Calculated properties

| Formula | Space group | Functional | Mean distance from Mn to its 4 nearest neighbours [Å] |
|---|---|---|---|
| orthorhombic Ca2Mn3AgGe4 | C222 | r²SCAN | 2.564 |